Computed values

formula  space group  functional  result
Y3SeBr4Cl3  P3m1  r²SCAN + SOC  valence spin splitting 48 meV; conduction spin splitting 0.00 meV
RbLiPbSe₂  C2/m  r²SCAN + SOC  valence spin splitting 0.00 meV; valence spin splitting coefficient α 0.00 eV Å; conduction spin splitting 0.00 meV; conduction spin splitting coefficient α 0.00 eV Å